Calculated properties

Crystal, Space group, System, Method, Result
Cu4Si4Y3, Immm, compare: mixture, RPBE, RPBE equilibrium volume 17.38 Å^3/atom; RPBE formation energy -0.628 eV/atom
Hf4NS, P63/mmc, compare: mixture, RPBE, RPBE equilibrium volume 17.85 Å^3/atom; RPBE formation energy -0.985 eV/atom
BaNiSi, Pnma, compare: structure, RPBE, RPBE equilibrium volume 25.78 Å^3/atom; RPBE formation energy -0.463 eV/atom
Y8N7, Fm-3m, compare: mixture, RPBE, RPBE equilibrium volume 16.19 Å^3/atom; RPBE formation energy -1.421 eV/atom
BeF3In, Pnma, compare: mixture, RPBE, RPBE equilibrium volume 20.37 Å^3/atom; RPBE formation energy -2.589 eV/atom
AgCdInS3, P1, compare: mixture, RPBE, RPBE equilibrium volume 26.63 Å^3/atom; RPBE formation energy -0.483 eV/atom
KVO2(OH)2, P212121, compare: mixture, RPBE, RPBE equilibrium volume 15.68 Å^3/atom; RPBE formation energy -1.754 eV/atom
LiAl(CO3)2, R-3, compare: mixture, RPBE, RPBE equilibrium volume 9.54 Å^3/atom; RPBE formation energy -1.776 eV/atom
Ba3OPd, Pnma, compare: mixture, RPBE, RPBE equilibrium volume 32.44 Å^3/atom; RPBE formation energy -1.138 eV/atom
BCLuRe2, Cmcm, compare: mixture, RPBE, RPBE equilibrium volume 13.50 Å^3/atom; RPBE formation energy -0.351 eV/atom
sodium lanthanum titanate, P21/m, compare: structure, RPBE, RPBE equilibrium volume 12.95 Å^3/atom; RPBE formation energy -2.837 eV/atom
NbSiY, P4/nmm, compare: mixture, RPBE, RPBE equilibrium volume 21.28 Å^3/atom; RPBE formation energy -0.644 eV/atom; highest RPBE on-site magnetic moment 0.21 μ_B
cubic antiperovskite CMgNi3, -, compare: mixture, RPBE, RPBE equilibrium volume 11.43 Å^3/atom; RPBE formation energy -0.111 eV/atom; highest RPBE on-site magnetic moment 0.00 μ_B